tetragonal MnV₂O₄ (space group I4₁/a) was studied in r2SCAN+U, where its density ρ equals 4.72 g cm⁻³ and its energy above the convex hull of competing phases equals -60 meV per atom. In the lab, MnV2O4 (cubic spinel, Fd-3m) shows a density of 4.7 g/cm³ (pycnometry).
strontianite (SrCO3) (space group Pnma) (no spin) was studied in r²SCAN, where its density ρ equals 3.80 g cm⁻³ and its atomisation energy per atom equals 6.05 eV/atom. In the lab, SrCO3 (strontianite, Pnma) shows a density of 3.72 g/cm³.
Within vdW-DF3-opt2, monoclinic GaTe is found to have a density ρ of 5.40 g cm⁻³ and an energy above the convex hull of competing phases of -57 meV per atom. When GaTe (C2/m) is measured, the density is 5.44 g/cm³ (monoclinic).
ThZn₂ (space group P6/mmm) was studied in r2SCAN+rVV10, where its density ρ equals 9.52 g cm⁻³, its energy above the convex hull of competing phases equals 19 meV per atom, its atomisation energy per atom equals 3.53 eV/atom and its D(E_F) equals 1.02 per eV per atom.
Within r²SCAN, ScMnGe₂ (space group Pbam) is found to have a density ρ of 6.10 g cm⁻³, an energy above the convex hull of competing phases of -25 meV per atom, an atomisation energy per atom of 4.31 eV/atom and a D(E_F) of 0.37 per eV per atom.
6H-perovskite Ba₃CeRu₂O₉ was studied in r²SCAN, where its density ρ equals 6.74 g cm⁻³, its energy above the convex hull of competing phases equals 0 meV per atom and its atomisation energy per atom equals 5.74 eV/atom.
Within PBEsol, PtGe64 (space group R-3m) is found to have a density ρ of 5.43 g cm⁻³, an energy above the convex hull of competing phases of 39 meV per atom and a D(E_F) of 0.03 per eV per atom.
Sc₆Ru₇Ga₁₆ (space group Fm3̄m) was studied in r²SCAN, where its density ρ equals 7.42 g cm⁻³, its energy above the convex hull of competing phases equals 45 meV per atom, its atomisation energy per atom equals 4.47 eV/atom and its D(E_F) equals 0.48 per eV per atom.
ordered ScMg₀.₅Hg₀.₅ (space group Fm3̄m) was studied in r²SCAN, where its density ρ equals 5.99 g cm⁻³, its energy above the convex hull of competing phases equals 58 meV per atom, its atomisation energy per atom equals 2.83 eV/atom and its D(E_F) equals 0.71 per eV per atom.
Ag₈MgAl₇O₁₆ (space group P3̄m1) was studied in r2SCANh, where its density ρ equals 6.27 g cm⁻³ and its energy above the convex hull of competing phases equals 25 meV per atom.
Within r²SCAN, Al₂SeO₆ (space group P4₂/mnm) is found to have a density ρ of 4.76 g cm⁻³, an energy above the convex hull of competing phases of 34 meV per atom and an atomisation energy per atom of 5.06 eV/atom.
RbFe₂As₂ (space group I4/mmm) was studied in r²SCAN, where its density ρ equals 5.05 g cm⁻³, its energy above the convex hull of competing phases equals -84 meV per atom and its atomisation energy per atom equals 3.56 eV/atom.
Ag₂Br₃ (space group R3̄c) was studied in r²SCAN, where its density ρ equals 5.71 g cm⁻³, its energy above the convex hull of competing phases equals 19 meV per atom, its atomisation energy per atom equals 2.32 eV/atom and its D(E_F) equals 0.92 per eV per atom.
K2Tc3S6 (space group C2/c) was studied in r2SCAN+rVV10, where its density ρ equals 4.00 g cm⁻³, its energy above the convex hull of competing phases equals -85 meV per atom and its atomisation energy per atom equals 4.66 eV/atom.
ordered Cd₀.₈Zn₀.₂Se (space group I4̄) was studied in r²SCAN, where its density ρ equals 5.51 g cm⁻³, its energy above the convex hull of competing phases equals 4 meV per atom and its atomisation energy per atom equals 2.62 eV/atom.
Within r2SCAN+rVV10, Li₄VS₄ (space group Pnma) is found to have a density ρ of 2.08 g cm⁻³, an energy above the convex hull of competing phases of 53 meV per atom, an atomisation energy per atom of 3.95 eV/atom and a D(E_F) of 0.15 per eV per atom.
Zr₈C₃N₄ (space group C2/m) was studied in r²SCAN, where its density ρ equals 6.82 g cm⁻³, its energy above the convex hull of competing phases equals 24 meV per atom, its atomisation energy per atom equals 7.32 eV/atom and its D(E_F) equals 0.18 per eV per atom.
LaGaTeO₆ (space group P3̄1c) was studied in r²SCAN, where its density ρ equals 5.96 g cm⁻³, its energy above the convex hull of competing phases equals -32 meV per atom and its atomisation energy per atom equals 5.14 eV/atom.
FeSb₂ (space group Pnnm) was studied in r²SCAN, where its density ρ equals 7.84 g cm⁻³, its energy above the convex hull of competing phases equals 74 meV per atom, its atomisation energy per atom equals 3.18 eV/atom and its D(E_F) equals 0.29 per eV per atom. Experimentally, it has a density of 8.27 g/cm³ (seinajokite, marcasite type).
Within PBEsol, Ni₂GaO₄ (space group Fd3̄m) is found to have a density ρ of 6.12 g cm⁻³, an energy above the convex hull of competing phases of 79 meV per atom and a D(E_F) of 0.46 per eV per atom.
Within r²SCAN, Nd2GeO5 (space group P21/c) is found to have a density ρ of 6.31 g cm⁻³ and an energy above the convex hull of competing phases of -16 meV per atom. In experiments on Nd2GeO5 (phase not stated), the density is 6.55 g/cm³.
Within r²SCAN, LaIrIn2 (space group Cmcm) is found to have a density ρ of 9.96 g cm⁻³, an energy above the convex hull of competing phases of -10 meV per atom, an atomisation energy per atom of 4.66 eV/atom and a D(E_F) of 0.46 per eV per atom.
Ac₅SnTe₄ (space group I4/m) was studied in r²SCAN, where its density ρ equals 7.62 g cm⁻³, its energy above the convex hull of competing phases equals -1 meV per atom, its atomisation energy per atom equals 4.65 eV/atom and its D(E_F) equals 0.49 per eV per atom.
NaLuTi₂O₆ (space group Pmn2₁) was studied in r²SCAN, where its density ρ equals 6.01 g cm⁻³, its energy above the convex hull of competing phases equals 1 meV per atom and its atomisation energy per atom equals 6.48 eV/atom.